[r2SCAN] orthorhombic ZnSe (space group Pmmn, orthorhombic), (100) facet, slab thickness = 8.0 Å: EA = 3.74 eV [experimental value: ZnSe (F-43m): electron affinity = 4.09 eV (300 K)]
[r2SCAN] SrCuS2 (space group Cmcm), (001) surface, 4.5 Å film: EA = 4.63 eV
[HSE06] monoclinic Pb3SeTe2 (space group C2/c, monoclinic), (010) facet, slab thickness = 6.7 Å: EA = 4.29 eV
[r²SCAN-L] Bi2Se2Te, S substituting for Se (6-fold site) in a sheet, 1 in 14 (remark: doubtful): EA = 4.46 eV